{"formula": "Ca4Ge3Si", "sg": "Pm", "case": "partner: GaN(10-10)", "xc": "PBEsol with HSE06's edges", "electron Schottky barrier ΦBn at the interface with GaN(10−10) from PBEsol using HSE06 band edges [eV]": 1.00, "PBEsol p-SBH for a contact to GaN(10−10) with HSE06 band-edge positions [eV]": 2.20}
{"formula": "cubic InP(111)A covered by rhombohedral Ga2O3(0001), coincidence cell 2", "xc": "r2SCAN+rVV10", "work of separation W_sep [J/m²]": 1.62, "shortest interatomic distance across the interface [Å]": 1.55, "interface dipole Δ [eV]": -2.40}
{"formula": "trigonal Si3N4(10-10) deposited on cubic SrMnO3(110)", "xc": "r2SCAN+rVV10 with HSE06 band edges", "valence band step from the substrate to the film [eV]": 1.05, "conduction band step from the substrate to the film [eV]": 5.25}
{"formula": "hexagonal CdS(10-10) deposited on SiC(100) [F-43m]", "xc": "r2SCAN+rVV10 with HSE06 band edges", "valence band step from the substrate to the film [eV]": -0.0434, "conduction band step from the substrate to the film [eV]": -0.0758}
{"formula": "orthorhombic CaZrO3(010) covered by α-Pt2Si(100), coincidence cell 4", "xc": "r2SCAN+rVV10", "shortest interatomic distance across the interface [Å]": 1.68, "interface dipole Δ [eV]": 1.33}
{"formula": "hexagonal ZnO(11-20) covered by hexagonal Sc5Si3(10-10)", "xc": "r2SCAN+rVV10", "shortest interatomic distance across the interface [Å]": 1.99, "interface dipole Δ [eV]": -1.47}
{"formula": "Pnma PdSi(011) on Fm-3m NaI(100)", "xc": "r2SCAN+rVV10", "remark": "this method failed a lab check: work of separation", "work of separation W_sep [J/m²]": 0.357}
{"formula": "orthorhombic Pt3Ge2(100) covered by fcc Cu(110)", "xc": "r2SCAN+rVV10", "work of separation W_sep [J/m²]": 3.66, "shortest interatomic distance across the interface [Å]": 2.57, "work function of the film minus that of the substrate [eV]": -0.535}
{"formula": "Al0.6875Ga0.3125N/AlN on Al0.47Ga0.53N(10−10)", "xc": "HSE06 with spin–orbit coupling", "remark": "this method failed a lab check: barrier for holes", "valence band step from the second layer to the first layer [eV]": 0.366}
{"formula": "cubic C(100) covered by perovskite YCrO3(100)", "xc": "r2SCAN+rVV10", "work of separation W_sep [J/m²]": 2.57, "shortest interatomic distance across the interface [Å]": 1.42, "interface dipole Δ [eV]": -1.31}
{"formula": "δ-NbN(100) on top of cubic CaO(100)", "xc": "r2SCAN+rVV10 with HSE06 band edges", "remark": "this method failed a lab check: a barrier's change between two metals on one substrate", "barrier height ΦBn [eV]": 1.78, "barrier height ΦBp [eV]": 3.53}
{"formula": "interface of Zn0.75Hg0.25S with ZnSe0.625S0.375 (substrate: ZnS0.875Se0.125(001))", "xc": "HSE06 with spin–orbit coupling", "conduction band step from the first layer to the second layer [eV]": 0.643, "valence band step from the second layer to the first layer [eV]": -0.326, "theoretical energy gap of the first layer [eV]": 2.31, "theoretical energy gap of the second layer [eV]": 2.62}
{"formula": "cubic SrTiO3(100) deposited on tetragonal AuI(001)", "xc": "r2SCAN+rVV10 with HSE06 band edges", "valence band step from the substrate to the film [eV]": -0.151, "conduction band step from the substrate to the film [eV]": 1.08}
{"formula": "orthorhombic Ag3PS4(100) covered by cubic NaBr(100)", "xc": "r2SCAN+rVV10", "work of separation W_sep [J/m²]": 0.276, "shortest interatomic distance across the interface [Å]": 2.68, "interface dipole Δ [eV]": -0.670}
{"formula": "Fm-3m MgO(100) on F-43m CdSe(110)", "xc": "r2SCAN+rVV10", "work of separation W_sep [J/m²]": 0.354, "shortest interatomic distance across the interface [Å]": 2.42, "interface dipole Δ [eV]": -0.995}
{"formula": "Fm-3m Rh(100) on Fm-3m Ir(100), fit 3", "xc": "r2SCAN+rVV10", "work of separation W_sep [J/m²]": 6.70, "shortest interatomic distance across the interface [Å]": 2.70, "work function of the film minus that of the substrate [eV]": -0.543}